DFT results

formula  symmetry  case  theory  remark  result
β-Si3N4  P63/m  vacancy of Si next to interstitial H, net spin 0 μB at charge -1 and 1 μB at charge -2, in a metastable form at charge -2  HSE06  a lower electronic state was found; one charge is never the lowest (negative U); the carrier moves to other atoms on the way, and a lower barrier may exist; one vibration describes it poorly; such barriers missed their lab check, and real ones can be far lower  classical electron capture barrier at charge -1 from the configuration coordinate diagram 0.00 eV; Marcus-theory energy barrier to electron capture, initial charge -1 0.01 eV
4H-SiC  -  (As_Si + v_Si) complex, one Si(h) and one Si(k) site, total magnetic moment 2 μB in charge state +1 and 3 μB in charge state 0, metastable configuration for charge +1  r2SCAN  the same atoms are lower as another defect; may be a broken-symmetry spin state; the spin is unsure; such barriers missed their lab check, and real ones can be far lower  hole capture barrier Eb (classical, CCD, initial charge state q = 0) 0.02 eV; Marcus hole-capture barrier, q = 0 0.02 eV
beta-Ga2O3  C2/m  Pb on Ga's site, on the Ga site with 6 O neighbours at a mean 2.00 Å, net spin 1 μB at charge 0 and 0 μB at charge -1  HSE06  one charge is never the lowest (negative U); the host also self-traps holes; such barriers missed their lab check, and real ones can be far lower  hole capture barrier Eb (classical, CCD, initial charge state q = -1) 1.47 eV; Marcus hole-capture barrier, q = -1 1.26 eV
tetragonal SrTiO3  #140  point defect Cd_Ti, total magnetization (μB): 1 for q = -1, 0 for q = -2  r2SCAN  one charge is never the lowest (negative U); one charge would lose its carrier to a band; depends on the cell's size; may include a distortion of the host itself; such barriers missed their lab check, and real ones can be far lower  classical electron capture barrier at charge -1 from the configuration coordinate diagram 0.90 eV
alpha-quartz SiO2  -  (As_Si + Zr_Si) complex, total magnetization (μB): 1 for q = 0, 0 for q = -1  HSE06  one charge is never the lowest (negative U); from an extrapolated curve; such barriers missed their lab check, and real ones can be far lower  hole capture barrier Eb (classical, CCD, initial charge state q = -1) 1.02 eV
A-type La2O3  -  point defect Ni_La, total magnetization (μB): 5 for q = +2, 4 for q = +1  r2SCAN  the same atoms are lower as another defect; the spin is unsure; the host also self-traps holes; such barriers missed their lab check, and real ones can be far lower  hole capture barrier Eb (classical, CCD, initial charge state q = +1) 0.09 eV
HfZrO4  #7  point defect Sc_Hf, total magnetization (μB): 1 for q = 0, 0 for q = -1  r2SCAN  the same atoms are lower as another defect; such barriers missed their lab check, and real ones can be far lower  classical electron capture barrier at charge 0 from the configuration coordinate diagram 2.39 eV
alpha-Al2O3  -  (C_O + v_O) complex, spin magnetic moments of 0 and 1 μB in charge states +2 and +1, respectively, metastable in charge state +2  r2SCAN  a lower electronic state was found; the carrier changes its orbital on the way; one vibration describes it poorly; from an extrapolated curve; such barriers missed their lab check, and real ones can be far lower  classical electron capture barrier at charge +2 from the configuration coordinate diagram 0.37 eV
monoclinic HfO2  #14  point defect Fe_i, total magnetization (μB): 3 for q = +3, 4 for q = +2  r2SCAN  the spin is unsure; a lower electronic state was found; from an extrapolated curve; such barriers missed their lab check, and real ones can be far lower  classical electron capture barrier at charge +3 from the configuration coordinate diagram 0.74 eV
baddeleyite (ZrO2)  -  point defect C_i, spin magnetic moments of 0 and 1 μB in charge states 0 and -1, respectively, metastable in charge state 0  HISS  one charge is never the lowest (negative U); a lower electronic state was found; such barriers missed their lab check, and real ones can be far lower  classical electron capture barrier at charge 0 from the configuration coordinate diagram 0.03 eV; Marcus-theory energy barrier to electron capture, initial charge 0 0.01 eV
wurtzite ZnO  P63mc  N on O's site next to a vacancy of Zn, net spin 2 μB at charge +1 and 1 μB at charge 0, in a metastable form at charge +1  HSE06  one charge is never the lowest (negative U); such barriers missed their lab check, and real ones can be far lower  classical electron capture barrier at charge +1 from the configuration coordinate diagram 0.12 eV
diamond cubic Si  Fd-3m  Sn on Si's site next to interstitial F, net spin 1 μB at charge 0 and 0 μB at charge -1, in a metastable form at charge 0  HISS  one charge is never the lowest (negative U); such barriers missed their lab check, and real ones can be far lower  classical electron capture barrier at charge 0 from the configuration coordinate diagram 0.81 eV; Marcus-theory energy barrier to electron capture, initial charge 0 0.64 eV; Marcus hole-capture barrier, q = -1 0.04 eV